Compound; Space group; System; experimental value; Functional; Remark; Result
trigonal Li2RhScO4; P-3m1, no. 164; external pressure of 2.5 GPa; -; GGA-PBEsol; -; "lattice constant a 3.145 Å; unit-cell parameter c 11.00 Å; crystal density 3.978 g/cc; average nearest-neighbor distance 1.832 Å; minimum distance from O to its nearest neighbors 1.750 Å; largest O–ligand distance in the first coordination shell 1.754 Å"
La2YTaO7; Cmmm; -; -; RPBE; doubtful: it includes the strain energy of another functional's geometry; enthalpy of formation -3.20 eV atom⁻¹
orthorhombic NaCaAsO4; Pnma, no. 62; using the NaMnAsO4 cell parameters; -; GGA-PBE; -; computed smallest direct gap 3.976 eV
rock-salt columbium carbide; -; -; density = 7.8 g/cm³ (298 K), a = 4.461 Å (γ, fcc (rock-salt)); GGA-PBEsol; -; "crystal density 7.911 g/cc; average nearest-neighbor distance 2.225 Å; lattice constant a 4.449 Å; average distance from the Nb site to its 6 nearest neighbors 2.225 Å"
copper monoiodide-V; -; uniaxial strain ε = +2% along [110]; -; DFT-LDA; -; "strain energy per atom 0.285 meV per atom; uniaxial stress (tension positive) 0.213 GPa"
CaCl2-type vanadium(IV) oxide; Pnnm, no. 58; -; -; SCAN; -; net magnetic moment μ 0.33 μ_B/atom
monoclinic In2GaAl2P5; Cm, no. 8; under biaxial strain of -3% in the (010) plane; -; WC; -; "strain energy per atom 19.46 meV per atom; mean in-plane stress σ∥ (positive = tensile) -4.647 GPa"
tetragonal ScInN2; P4/mmm, no. 123; -; -; GGA-PBEsol; -; "lattice constant a 3.214 Å; unit-cell parameter c 4.600 Å; crystal density 6.564 g/cc; average nearest-neighbor distance 2.272 Å; minimum distance from In to its nearest neighbors 2.272 Å; largest In–ligand distance in the first coordination shell 2.300 Å"